Within PBEsol, Sn2SSe (Pmm2) is found to have a ρ of 5.743 g/cc, a mean nearest-neighbour (NN) spacing of 2.854 Å, a cell length a of 4.127 Å, a b of 5.858 Å, a c-axis lattice parameter of 4.167 Å and an average Sn-site bond length (6 nearest neighbors) of 2.933 Å.
As measured, YNbO4 (β-fergusonite, C2/c) has a density of 5.57 g/cm³ (calculated from cell). YNbO₄ (No. 65) was studied in PBEsol, where its ρ equals 5.203 g/cc, its mean nearest-neighbour (NN) spacing equals 2.017 Å, its cell length a equals 6.889 Å, its b equals 7.087 Å, its c-axis lattice parameter equals 3.214 Å and its average Y-site bond length (6 nearest neighbors) equals 2.229 Å.
In the lab, SrHfO3 (Pm-3m) shows a = 4.08 Å (perovskite, cubic perovskite cell). In the lab, SrHfO3 (perovskite) shows a density of 7.74 g/cm³ (from unit-cell volume). Within PBEsol, cubic SrHfO₃ is found to have a ρ of 7.591 g/cc and a cell length a of 4.096 Å.
Within PBE, CoIr₃Ni₂Si₃ (No. 156) is found to have a ρ of 10.65 g/cc, a mean nearest-neighbour (NN) spacing of 2.397 Å, a cell length a of 3.540 Å, a c-axis lattice parameter of 12.03 Å and an average Ir-site bond length (7 nearest neighbors) of 2.467 Å.